We ran r²SCAN+D4 on AlAsO3 [#148] and found that its D_calc is 4.02 g/cm^3 and its E_hull (compound itself excluded from the hull) is 2 meV/atom.

We ran r2SCAN on Sr7Co2O11 [#139] and found that its D_calc is 5.33 g/cm^3, its E_hull (compound itself excluded from the hull) is 41 meV/atom, its atomisation energy per atom is 5.13 eV/atom and its density of states at the Fermi level is 0.32 per eV per atom.